DFT results

Task: estimate the HSE06 ΔSCF on r2SCAN+rVV10 geometries result for a Hf atom (in C8H21HfO4; bonded to 4 O, and to 2 O of the surface) of reacted Hf(OEt)4 (turned into C8H21HfO4 (with H from the slab, on O)) on silanol-terminated SiO2 (α-cristobalite, (101) face) with 4.9 single ≡Si–OH sites per nm² (θ = 0.61 nm⁻²) (remark: not checked against measurements; other products may be lower; less sure for a transition metal in a compound).
Answer: core-level Hf 4f7/2 binding-energy shift (relative to Hf bonded to 4 O in gaseous Hf(OEt)4) 0.05 eV

Task: estimate the r2SCAN ΔSCF on r2SCAN+rVV10 geometries result for a surface Hf atom (bonded to 7 O, and to Cl of the adsorbate; 1.8 Å below the adsorbate-free surface's top heavy atom) beside intact adsorbed ZrCl4 on hydroxylated m-HfO2(-111) with terminal and bridging OH coverages of 2.3 and 2.3 nm⁻² (θ = 0.76 nm⁻²) (remark: its lab check passed, but had no case like this; at best metastable, as a reacted form is lower; a bond of the surface opens; less sure for a transition metal in a compound).
Answer: hafnium 4f7/2 core-electron binding energy shift (ΔCEBE) from the same level in the substrate 0.13 eV, initial-state contribution to the substrate-referenced hafnium 4f7/2 binding-energy shift 0.04 eV and final-state contribution to the Hf 4f7/2 core-level shift relative to the substrate peak 0.09 eV